Computed values

- CH2C(OH)CHCO(a) → CH2C(O)CHCO(a) + H(a) on the Ru(0001) facet: harmonic transition-state theory on optB88-vdW//rev-vdW-DF2 (remark: the same calculation in rev-vdW-DF2 missed its lab check on barriers) log10 of the forward rate constant in s⁻¹ at 200 °C 9.1, log10 of the forward rate constant in s⁻¹ at 300 °C 9.7, log10 of the forward rate constant in s⁻¹ at 400 °C 10.2, log₁₀(k_−1/s⁻¹), reverse step, per site with θ = 1 for each reacting adsorbate, T = 300 °C 4.2, log10 of the reaction probability per gas-surface collision at 300 °C 0.0
- MoOF4* + Si(CH3)3* → MoOF3* + SiF(CH3)3* on Mo(110): harmonic transition-state theory on rev-vdW-DF2 (remark: this method missed its lab check on barriers; only an estimate, as no saddle converged) log10(kf/s⁻¹) at 200 °C, per site at unit coverages 7.7, log10(kf/s⁻¹) at 300 °C, per site at unit coverages 8.8, log10(kf/s⁻¹) at 400 °C, per site at unit coverages 9.5, log₁₀(k_−1/s⁻¹), reverse step, per site with θ = 1 for each reacting adsorbate, T = 300 °C 6.7
- reaction Ir(Cp)* → Ir* + (Cp)* on Ir(111): harmonic transition-state theory on r2SCAN+rVV10//rev-vdW-DF2 (remark: the same calculation in rev-vdW-DF2 missed its lab check on barriers; DFT didn't follow the whole path) log10 of the forward rate constant in s⁻¹ at 200 °C -1.2, log10 of the forward rate constant in s⁻¹ at 300 °C 0.9, log10 of the forward rate constant in s⁻¹ at 400 °C 2.3, log₁₀(k_−1/s⁻¹), reverse step, per site with θ = 1 for each reacting adsorbate, T = 300 °C 7.5
- the reaction Al(N(CH3)2)2(acac)* → Al(N(CH3)2)2* + acac* on Al/Ni-terminated NiAl(110), acac: acetylacetonate: harmonic transition-state theory on r2SCAN+rVV10//rev-vdW-DF2 (remark: the same calculation in rev-vdW-DF2 missed its lab check on barriers; the saddle has no imaginary mode on a rigid slab; the barrier may be too low, as DFT didn't follow the whole path; the saddle is mainly another motion than the bond's breaking) log10 of the forward rate constant in s⁻¹ at 200 °C 0.4, log10 of the forward rate constant in s⁻¹ at 300 °C 2.7, log10 of the forward rate constant in s⁻¹ at 400 °C 4.3, log₁₀(k_−1/s⁻¹), reverse step, per site with θ = 1 for each reacting adsorbate, T = 300 °C 6.3, log10 of the reaction probability per gas-surface collision at 300 °C 0.0
- Rh–ring bond cleavage in adsorbed Rh(cyclo[C(CHCH3)CHCHCHCH]) on Rh(211), giving Rh* and cyclo[C(CHCH3)CHCHCHCH]*: harmonic transition-state theory on r2SCAN+rVV10//rev-vdW-DF2 (remark: the same calculation in rev-vdW-DF2 missed its lab check on barriers; close to its periodic image, so may depend on the cell's size; the slab's lower magnetic state isn't used) log10 of the forward rate constant in s⁻¹ at 200 °C 8.1, log10 of the forward rate constant in s⁻¹ at 300 °C 8.9, log10 of the forward rate constant in s⁻¹ at 400 °C 9.5, log₁₀(k_−1/s⁻¹), reverse step, per site with θ = 1 for each reacting adsorbate, T = 300 °C 9.6